With DFT-r2SCAN, we obtain for the Sc2MgSi2 (100) surface (space group P4/mbm, #127) (outermost layer a half layer of Mg, subsurface Si) a surface energy of 1.51 J/m².
Calculations on the Mg6Sn2Ge (001) surface (space group Immm, #71) (outermost layer Mg2Sn, subsurface Mg2Ge, from the bulk band edges) with DFT-r2SCAN yield an ionization potential of 4.04 eV.
Calculations on a random solid solution of Zr5Ge1.5Ir1.5 (space group P63/mcm, #193) with DFT-r2SCAN yield a volume of 19.8 Å³ per atom.
With r2SCAN+rVV10, we obtain for a random solid solution of CdxMg1−xTe (x = 0.886) (space group F-43m, #216) a mixing energy of 0.9 meV/atom, an interaction parameter of 0.018 eV per shared site, a density of 5.54 g/cm³ and a volume above Vegard's law of -0.1 %.
With r2SCAN with HSE06 band edges, we obtain for a Ca_Al center in Ca3Al2P4 (space group C2/c, #15) (Δμ at the growth limit of lowest defect ΔHf) (remark: further charges may be stable) a formation energy with Fermi level in mid gap of 1.31 eV.
With DFT-HSE06, we obtain for the Ba6Mg7F26 (123) surface (space group Immm, #71) (outermost layer a half layer of F, subsurface F, 2 F, F, a half layer of F and MgF5, from the bulk band edges) an electron affinity of 0.33 eV.
Calculations on the RbPbIO6 (10-12) surface (space group P6322, #182) (outermost layer O, subsurface O and 2 O) with DFT-r2SCAN yield a filled surface states above valence top of 1.17 eV, an empty surface states below conduction bottom of 0.24 eV and a tensile surface stress averaged over directions of 0.1 N/m.
With DFT-r2SCAN, we obtain for the Fe2MnAl (101) surface (space group I4mm, #107) (outermost layer Mn, subsurface Fe and, on the other side, outermost layer Fe, subsurface Al) a mean surface energy of 2.18 J/m² and a mean tensile surface stress averaged over directions of 1.7 N/m.